First-principles data

With DFT (r2SCAN), we obtain for a 2D form of HfSeTe (+2.4% in-plane biaxial strain) (remark: doubtful) an ionization energy of 5.26 eV.

Calculations on a 2D form of W2S3Se (uniaxially strained by +1.5% along a shortest lattice vector) with DFT (LDA) (remark: doubtful) yield an ionization energy of 5.61 eV.

With HSE06+D3(BJ), we obtain for a 2D form of SnGeS4 (cell parameters taken from SnGeSe4) an ionization energy of 7.49 eV.

With DFT (LDA), we obtain for a 2D form of Hf3SSe5 an ionization energy of 5.66 eV.

With HSE03, we obtain for a sheet of BiSbSe3 (+2.4% biaxial strain in its plane) (remark: doubtful) an ionization energy of 6.02 eV.

With MS2, we obtain for a sheet of InGaS2 (remark: doubtful) an ionization energy of 6.74 eV.

Calculations on a 2D form of tungsten disulphide (WS2) with rSCAN yield an ionization energy of 5.99 eV.

With DFT (LDA), we obtain for a 2D form of In2SeS (remark: doubtful) an ionization energy of 6.47 eV.

With DFT (PBE), we obtain for a 2D form of SnSSe an ionization energy of 6.20 eV.

With vdW-DF-C09, we obtain for a sheet of GeSc2Se4 (+1.5% biaxial strain in its plane) (remark: doubtful) an ionization energy of 5.02 eV.

Calculations on a 2D form of rubidium fluoride (RbF) with DFT (r2SCAN) yield an ionization energy of 5.90 eV.

Calculations on a sheet of ScSb3SeTe5 with HSEsol (remark: doubtful) yield an ionization energy of 5.47 eV.

With DFT (LDA), we obtain for a 2D form of Cd2Mg2I5Cl3 (+2% in-plane biaxial strain) an ionization energy of 6.31 eV.

Calculations on a 2D form of NiIBr (+2% in-plane biaxial strain) with HSEsol (remark: doubtful) yield an ionization energy of 6.23 eV.

With r2SCAN+D3(BJ), we obtain for a sheet of GeP (+2.25% biaxial strain in its plane) an ionization energy of 5.88 eV.

With DFT (PBEsol), we obtain for a sheet of GeO an ionization energy of 5.61 eV.

With DFT (PBE), we obtain for a 2D form of Pb3GeSSe2Te (uniaxially strained by -0.75% along a shortest lattice vector) (remark: doubtful) an ionization energy of 4.60 eV.

With DFT (PBEsol), we obtain for a 2D form of PtSnSe4 (-3% in-plane biaxial strain) an ionization energy of 5.31 eV.

With TPSS, we obtain for a 2D form of La2GeBr2 (+0.8% in-plane biaxial strain) an ionization energy of 4.70 eV.

Calculations on a 2D form of NbAgCl6 with DFT (PBE) yield an ionization energy of 6.60 eV.

Calculations on a 2D form of Bi2SeTe2 with hybrid DFT (HSE06) yield an ionization energy of 5.87 eV.

Calculations on a 2D form of gallium(II) telluride (GaTe) with vdW-DF-cx yield an ionization energy of 5.25 eV.

Calculations on a sheet of WMoSe3Te (+1.5% uniaxial strain in its plane, at right angles to a shortest lattice vector, other dimensions held) with DFT (PBE) (remark: doubtful) yield an ionization energy of 5.31 eV.

With DFT (PBEsol), we obtain for a sheet of GeSb2S4 (remark: doubtful) an ionization energy of 5.03 eV.